DFT results

* α-cristobalite SiO2(101) with 4.9 single silanols per nm², band of the bend of OH bonded to Si (mixed with the motion of the slab's own bonds; Si-O stretch of OH bonded to Si; the lower in wavenumber of 2 such; 2 modes per cell) at the reacting site before the step O-HfCl3* + MeNH2 → O-HfCl2(NHMe)* + HCl (earlier: HfCl4 binds at O-H and loses Cl as HCl), 1.6 nm² cell: DFT (PBEsol) (remark: such values missed their lab check in r2SCAN+rVV10; less sure, as it couples to atoms that were held) intensity-weighted average harmonic wavenumber 847 cm^-1